{"compound": "CH3Br(ads) → CH3(ads) + Br(ads) on Si-terminated NbSi2(10-12)", "method": "rev-vdW-DF2", "d_TS(C-Br), breaking bond [Å]": 2.66, "absolute value of the transition-state imaginary frequency, frozen slab [cm-1]": 250, "net adsorbate charge at the transition state from Bader analysis [e]": -0.43, "ZPE correction to E_a,fwd [eV]": -0.10}